First-principles data

- F at the Σ11 (332)[1-10] symmetric tilt grain boundary in bcc Mo, A = 0.93 nm² per solute: r2SCAN meta-GGA (remark: only its sign was checked against measurements) Rice-Wang change in work of separation per solute atom, solute at its most stable site on either fracture surface (negative if embrittling) -3.30 eV, change in work of separation per unit area (solute at its most stable site on either fracture surface) -0.57 J m⁻²
- a-Al2O3 (7.2 OH/nm²), surface O atom (bonded to H and 2 Al; donating an H bond to O; 2.5 Å below the adsorbate-free surface's top heavy atom) beside reacted SiCl2 (turned into Cl2HOSi (with OH from the slab, on Al)), coverage 0.90 × 10¹⁴ cm⁻²: PBEsol ΔSCF on r2SCAN+rVV10 geometries (remark: its lab check passed, but had no case like this; one small patch, and a learned potential made the glass; the surface is metastable, as it has a lower form; other products may be lower) BE(O 1s) relative to E_vac of the surface prior to adsorption (single-line experimental calibration) 537.73 eV, E_B(O 1s) − E_B(substrate O 1s) 1.69 eV
- clean Si(111)-2×2 with adatoms, band of the symmetric C-H stretch of CH3 bonded to Si (one mode per cell) at the reacting site after the step SiH3CH3(g) → SiH2CH3* + H* (at an adatom and the nearest rest atom (bare Si and bare Si)), 1.5 nm² per periodic cell: DFT (PBEsol) (remark: the product may have lower forms) mean internuclear distance r of the bonds taking part in the stretch 1.104 angstrom
- an isolated pair of neutral N and Ar atoms, lowest electronic state found, relative to the separate atoms: scalar-relativistic Hartree-Fock (remark: not checked against measurements) two-body interaction energy at 1.4 Å separation 7.666 eV, two-body interaction energy at 1.5 Å separation 6.478 eV, two-body interaction energy at 1.6 Å separation 5.699 eV, two-body interaction energy at 1.8 Å separation 3.966 eV, two-body interaction energy at 2 Å separation 2.194 eV, two-body interaction energy at 2.2 Å separation 1.170 eV
- carborundum (P6_3mc, no. 186), Pb on Si's site at the single Shockley stacking fault (3,1) on (0001), 4H, Zhdanov sequence towards the Si face, q = 0: r2SCAN (VASP) Bader charge of Pb at the site nearest the fault plane 1.1 e, d_min(Pb–C) at the site closest to the fault plane 2.146 angstrom, off-center displacement of Pb at the site closest to the fault plane 0.00 angstrom, net atomic charge of Pb from Bader analysis, far from the fault 1.1 e, minimum Pb–C distance far from the fault plane 2.149 angstrom, off-center displacement of Pb far from the fault 0.00 angstrom
- CoO(CH2CHCH2) adsorbate on Co(0001): RPBE//rev-vdW-DF2 (remark: the same calculation in rev-vdW-DF2 missed its lab check) ΔE_form (ref. Co(s), CH4(g), H2O(g), H2(g)) 4.23 eV
- reaction Si3H8* → SiH3SiHSiH3* + H* on Si-terminated CoSi2(111) precovered with 6.3 CH2CHCH2 per nm², slab cell with a surface area of 1.12 nm²: RPBE//rev-vdW-DF2 (remark: the surface itself rearranges; the search may have missed a lower arrangement of the layer; the barrier may be too low, as DFT didn't follow the whole path) E_TS − E(gas-phase reactant) 3.08 eV
- decomposition of adsorbed CH2C to adsorbed CH2 and adsorbed atomic carbon on Al/Sc-terminated Al3Sc(111): harmonic transition-state theory on optB88-vdW//rev-vdW-DF2 (remark: the same calculation in rev-vdW-DF2 missed its lab check on barriers; an adsorbed atom has sunk below the surface) log10 k_b (s⁻¹ per site, unit coverages) at 300 °C -6.1
- the gas-phase dissociative ionization e⁻ + Co(NO) → Co⁺ + NO + 2 e⁻: CCSD(T)//ωB97X-D3(BJ) (remark: not checked against measurements; a ground state's spin is unsure; lacks the spin-orbit correction) 0 K thermochemical threshold energy 8.73 eV
- reaction BClI2(g) + e⁻ → BClI⁻(g) + I(g): r2SCAN-D4//ωB97X-D3(BJ) (remark: not checked against measurements) 0 K thermochemical threshold energy 1.79 eV
- NH3 adsorbed on fluorinated bixbyite Y2O3(111), with 3.1 bridging F per nm², coverage 0.52 per nm², intact: rev-vdW-DF2//r2SCAN+rVV10 (remark: not checked against measurements) adsorption energy (negative if bound) -0.97 eV
- clean copper (111) surface, reaction HCOOH → O2CH* + H* (by O-H scission), in-plane cell area 0.88 nm²: rev-vdW-DF2//r2SCAN+rVV10 (remark: not checked against measurements) reaction energy from the separated reactants to the adsorbed products -0.73 eV